compound & space group & case & theory & largest long-lived d-shell local moment in the paramagnetic state [μB] & maximum short-time (τ = 0) d-shell moment [μB] & quasiparticle mass enhancement factor m*/m$_b$ \\
\hline
(0 0 1)-oriented Ti$_6$C$_2$N surface & P4$_2$/mnm, #136 & 9.2 Å film & PBEsol+DMFT & 0.278 & 1.590 & 1.256 \\